DFT results

| formula | space group | case | method | remark | result |
|---|---|---|---|---|---|
| Br4CsIn3 | Cmmm, #65 | - | r2SCAN | without LO-TO splitting | highest phonon wavenumber at q = 0 (without LO–TO splitting) 99 1/cm |
| TiNbWCu | Pmmm | - | PBEsol | - | average volume per atom 15.2 Å^3/atom |
| Ag2LaZn | R-3m, #166 | lattice fixed to that of MgLaAg2 | PBEsol | - | frequency of the lowest Γ-point optical mode (negative values denote imaginary frequencies) 22.82 1/cm |
| RhAuCuZn | Pmmm | - | PBEsol | - | formation energy -0.18 eV per atom |